First-principles data

Q: What does r2SCAN+rVV10 give for the reaction Mo(NMe2)4 → C8H23MoN4* + H* (by C-H scission; Mo(NMe2)4 = tetrakis(dimethylamido)molybdenum) on clean (111) facet of Pt (lateral cell area: 1.07 nm²)?
A: The Bader net atomic charge of the reacting C at the saddle point is 0.56 e and the Bader net atomic charge of the reacting H at the saddle point is -0.01 e.

Q: What does HSE06 (partly with r2SCAN force constants) + T-matrix give for gallium-site bismuth in wurtzite GaN (P63mc, hexagonal) (charge-neutral) (remark: not checked against measurements)?
A: The frequency of resonant phonon scattering is 2.0 THz.

Q: What does LC-ωPBE-D3(BJ)/SMD//B3LYP-D4 give for the cleavage of the Ge-H bond in Ge(GeH3)2F-H (Ge cluster model) by aqueous OH⁻ (3 extra explicit H2O, [etchant] = 1 M, associative alternative to the lowest pathway found) (remark: this method missed its lab check; ωB97M-V's barriers for Ge and SiGe are far above those from measured etch rates)?
A: The Δ‡G at 25 °C (greatest increase from the reactants or any preceding local minimum) is 103.5 kJ mol⁻¹.

Task: estimate the r2SCAN + Boltzmann transport with a constant mean free path result for tetragonal PtPb2 (I4/mcm, tetragonal) (geometry optimized at the r²SCAN level) (remark: this method missed its lab check; the mean Hall coefficient's sign depends on the scattering that is assumed; the bands' parts of the mean Hall coefficient nearly cancel, so unequal scattering could change even its sign).
Answer: 295 K ordinary Hall coeff. (low field, B along a, − for electrons, + for holes) 0.507 ×10⁻¹⁰ m³/C, ordinary weak-field Hall coefficient at 295 K with the field along the c axis (negative for electron-like carriers) -0.409 ×10⁻¹⁰ m³/C and directional mean of the ordinary Hall coefficient for ωcτ ≪ 1 at 295 K (RH < 0 for electrons) 0.202 ×10⁻¹⁰ m³/C

Task: estimate the HSE06-D3(BJ)//r2SCAN+rVV10 result for the reaction O-Zr(NMe2)3* + H → O-Zr(NMe2)2(NMeCH2)* + H2 (hydrogen abstraction by a radical; following O-H* + Zr(NMe2)4 → O-Zr(NMe2)3* + HNMe2; the grafted Zr is bonded to one O and one OH of the surface) on α-cristobalite SiO2(101) with single silanols (one OH per surface Si) at 4.9 per nm² (1.63 nm² slab cell) (remark: not checked against measurements; no saddle was found).
Answer: overall barrier height, largest energy difference between any state and a later, higher one, counting desorption 0.11 eV

Task: estimate the HSE06 on r2SCAN+rVV10 geometries result for Pca2_1 Hf0.5Zr0.5O2:W with 12.5% W and 6.25% charge-compensating vacancies, both on the cation sublattice (zero stress, single Zr14Hf12W4O64 SQS, homogeneous polarization switching via Pbcm, O ions crossing the cation planes) (remark: not checked against measurements; the polar phase is strongly distorted; the band's highest image may be no saddle).
Answer: polarization switching barrier 231.4 meV per formula unit

Task: estimate the ωB97X-D3(BJ) result for gaseous InFCl2⁻ (doublet, anion of: dichlorofluoroindium).
Answer: zero-point energy 0.087 eV

Task: estimate the r2SCAN + T-matrix and Boltzmann transport result for oxygen-site arsenic in β-Ga2O3 (three-coordinate oxygen site (two Ga_tet neighbors), defect charge -1, As relaxed off-center, electron–phonon scattering not included, 1 × 10²⁰ defects per cm³) (remark: this method missed its lab check on dopants that give free carriers; the longest shear waves are probably too slow).
Answer: average inverse relaxation time for phonon-defect scattering at 1 THz (mass term only) 0.058 ns⁻¹

Q: What does ωB97M-V//ωB97X-D3(BJ) give for the gas-phase abstraction reaction of Ta(CH3)3Cl2 with SiH3 to give Ta(CH3)3Cl and SiH3Cl (remark: this method missed its lab check on activation energies; part of the path wasn't followed, so the barrier may be higher; strong spin-orbit coupling is left out)?
A: The transition-state enthalpy at 298 K (relative to the separated reactants, doublet path) is -31.5 kJ/mol.

Q: What does DFT-PBEsol give for isolated Nb_ad on pseudomorphic Nb_2ML/Mo(110) (remark: the same calculation in r2SCAN+rVV10 missed its lab check on metal adatoms; functionals disagree on its spin; the added element's arrangement is assumed)?
A: The E_ads (vs. isolated atom, negative = bound) is -5.683 eV.

Task: estimate the r2SCAN+rVV10 result for the reaction Si-O + NH3 → Si-NH2 + H-O of one molecule with one Si-O bond in organosilicate glass (SiCOH) with one methyl group to each Si (modelled as Si22C22O33H66) (at one 1.65 Å bond picked for a low transition state and for a low product, with the attacked Si bonded to 3 O and 1 C, and the leaving O to 2 Si at an angle of 128° to the bond, in the product) (remark: the glass is a bond-switching model).
Answer: distance between the attacked Si and the leaving O 3.62 Å, distance between the attacked Si and the N of the molecule 1.74 Å, distance d(N–H) between the molecule's N and the H being transferred 1.82 Å and internuclear distance r from the migrating H to the leaving-group O 0.99 Å

Task: estimate the transition-state theory on rev-vdW-DF2//r2SCAN+rVV10 result for the reaction HfCp(NMe2)3 → C11H22HfN3* + H* (by C-H scission; HfCp(NMe2)3 = (cyclopentadienyl)tris(dimethylamido)hafnium) at a full inhibitor layer of butanethiol (bound by BuSH → C4H9* + S* + ½ H2; 2.7 per nm²), less one molecule per cell, on clean (110) facet of W (1.48 nm² periodic slab, gas held at 10 Pa) (remark: not checked against measurements; an unconfirmed saddle; assumes that the H is carried off; with estimated vibrations).
Answer: log10 of the net rate per site in s⁻¹ at 150 °C, ignoring competing reactions 3.3, log10 of the net rate per site in s⁻¹ at 250 °C, ignoring competing reactions 1.4 and log10 of the net rate per site in s⁻¹ at 350 °C, ignoring competing reactions 0.0